First-principles data

When S6O17 (space group P1) is calculated with DFT-r2SCAN, the enthalpy of formation is -1.08 eV/atom.